Q: What does r2SCAN+U give for Cu2CoO3 (Pmmn)?
A: The vibrational free energy at 50 K is 57 meV atom⁻¹, the vibrational free energy at 100 K is 55 meV atom⁻¹, the vibrational free energy at 200 K is 45 meV atom⁻¹, the vibrational free energy at 298 K is 26 meV atom⁻¹, the vibrational free energy at 600 K is -68 meV atom⁻¹ and the vibrational free energy at 1000 K is -251 meV atom⁻¹.

Task: estimate the DFT (r2SCAN) result for monoclinic double perovskite NbSmSr2O6.
Answer: vibrational free energy at 50 K 54 meV atom⁻¹, vibrational free energy at 100 K 51 meV atom⁻¹, vibrational free energy at 200 K 39 meV atom⁻¹, vibrational free energy at 298 K 18 meV atom⁻¹, vibrational free energy at 600 K -85 meV atom⁻¹ and vibrational free energy at 1000 K -278 meV atom⁻¹